We ran WC on Hf3VP4 (space group P3m1, trigonal) and found that its enthalpy of formation is -1.21 eV atom⁻¹.

When GaIBr (space group C2/m, monoclinic) is calculated with HSE06+D3(BJ) (remark: doubtful: the cell and its end members may not have kept one structure), the mixing enthalpy with respect to C2/m GaI2 and C2/m GaBr2 is 8.553 meV atom⁻¹.

When BaMgIn3 (space group I-4m2) (-1% biaxial strain in the (001) plane) is calculated with r2SCAN, the near-Fermi-level density of states (DOS, window half-width ≈ 0.2 eV) is 0.294 states/eV per atom, the strain-induced change in total energy is 1.464 meV atom⁻¹ and the mean in-plane normal stress in the tension-positive convention is -0.813 GPa.

We ran MACE-MPA-0 (machine-learned potential) on MoWAl (space group Fmm2, orthorhombic) (remark: without LO-TO splitting) and found that its top zone-centre optical mode is 291 cm^-1.

When galena (PbS) (space group Fm-3m) is calculated with LDA, the calculated electronic band gap is 0.30 eV. Experimentally, it has a band gap of 0.42 eV (300 K).

When InGaAlAs3 (space group Cc) is calculated with GFN1-xTB (tight binding), the bulk modulus K is 54 GPa.

When GeSiO4 (space group Cmmm, orthorhombic) (+1% equibiaxial strain in (001)) is calculated with GLLB-SC, the calculated lowest direct bandgap is 5.373 eV.

We ran r2SCAN on Y3Ru2Ni (space group P4/mmm) (-1% biaxial strain in the (110) plane) and found that its lowest Γ-point phonon frequency excluding acoustic modes (imaginary reported as negative) is 64.07 cm^-1.

We ran r2SCAN on Sr2YNbO6 (space group C2/m, monoclinic) (remark: doubtful) and found that its hole conductivity effective mass (directional harmonic mean) is 2.443 m₀.

When Ti5HfSb2 (space group P-4m2, tetragonal) is calculated with r2SCAN (remark: doubtful: the average over energy may be far from the value at the Fermi level itself, and can even change the other way), the near-Fermi-level density of states (DOS, window half-width ≈ 0.2 eV) is 1.529 states/eV per atom.

When Zr2PS2 (space group C2/m, monoclinic) is calculated with HSE06+D3(BJ), the near-Fermi-level density of states (DOS, window half-width ≈ 0.4 eV) is 0.263 states/eV per atom.

When B3AlP3As (space group Amm2, orthorhombic) (P = 1.5 GPa) is calculated with MACE-MPA-0 (machine-learned potential) (remark: without LO-TO splitting), the top zone-centre optical mode is 543 cm^-1.

When Ca3N2 (space group P-3m1, trigonal) (+2.4% equibiaxial strain in (10-10)) is calculated with AM05, the average volume per atom is 17.4 Å³/atom.

When YIrInGa4 (space group P4/mmm, tetragonal) is calculated with MS1 (remark: doubtful: it includes the strain energy of another functional's geometry), the enthalpy of formation is -0.59 eV atom⁻¹.

We ran HSE06 on Y6Al2C (space group Fm-3m, cubic) (remark: doubtful: it includes the strain energy of another functional's geometry) and found that its enthalpy of formation is -0.42 eV atom⁻¹.

When Mg2Zn3O5 (space group I-4m2, tetragonal) (-3% equibiaxial strain in (001)) is calculated with PET-OMat-S+D3(BJ) (machine-learned potential), the lattice thermal conductivity at 300 K, averaged over x, y and z is 27.66 W/(m K), the lattice thermal conductivity perpendicular to the c axis at 300 K is 32.97 W/(m K) and the average lattice thermal conductivity of the isotopically pure crystal at 300 K is 29.68 W/(m K).

We ran PET-MAD-S 1.6 (machine-learned potential) on InAl3O6 (space group R-3, rhombohedral) (remark: without LO-TO splitting) and found that its top zone-centre optical mode is 738 cm^-1.

We ran r2SCAN on Sn5GeSe6 (space group C2/m, monoclinic) and found that its average volume per atom is 26.5 Å³/atom.

We ran HSE06 on RbY2AgS4 (space group P-6m2, hexagonal) and found that its average volume per atom is 24.6 Å³/atom.

We ran PET-OMAD-S (machine-learned potential) on Sc5YN6 (space group P2/m, monoclinic) and found that its enthalpy of formation is -2.03 eV atom⁻¹.

We ran HSE06 on ScRhTe (space group F-43m) (+1.5% biaxial strain in the (001) plane) and found that its average volume per atom is 20.7 Å³/atom.

When MnSe (space group R-3m, rhombohedral) is calculated with N12, the largest local spin magnetic moment μ_spin is 3.905 μB.

When BaAgGa3 (space group I4mm, tetragonal) (+0.8% equibiaxial strain in (001)) is calculated with HSE06, the calculated electronic band gap is 0.00 eV.

When Mg2GeSi (space group Amm2, orthorhombic) is calculated with LDA, the enthalpy of formation is -0.09 eV atom⁻¹.